With r²SCAN+rVV10, we obtain for Ge2S5 (P-1) a nearest neighbours (S–S) of 2.05 Å and a nearest neighbours (Ge–S) of 2.21 Å.
With DFT-r2SCAN, we obtain for Li2BeCl4 (Pnma) a nearest neighbours (Be–Cl) of 2.00 Å and a nearest neighbours (Li–Cl) of 2.50 Å.
With DFT-r2SCAN, we obtain for InAsO3 (R3m) a nearest neighbours (As–O) of 1.80 Å and a nearest neighbours (In–O) of 2.09 Å.
With r²SCAN+rVV10, we obtain for MnPt3O8 (R-3m) a nearest neighbours (Mn–O) of 1.93 Å and a nearest neighbours (Pt–O) of 2.01 Å.
Calculations on Li3Ga(BO3)2 (P-1, #2) with DFT-r2SCAN yield a nearest neighbours (B–O) of 1.34 Å, a nearest neighbours (Ga–O) of 1.81 Å and a nearest neighbours (Li–O) of 1.89 Å.
With r²SCAN+rVV10, we obtain for BiPdTe (P213) a nearest neighbours (Pd–Te) of 2.75 Å and a nearest neighbours (Bi–Pd) of 2.78 Å.
With DFT-r2SCAN, we obtain for La3PtGa5O14 (P321, #150) a nearest neighbours (Ga–O) of 1.81 Å, a nearest neighbours (Pt–O) of 2.02 Å and a nearest neighbours (La–O) of 2.42 Å.
With r²SCAN+U, we obtain for CuCrF5 (C2/c, #15) a nearest neighbours (Cu–F) of 1.84 Å and a nearest neighbours (Cr–F) of 1.89 Å.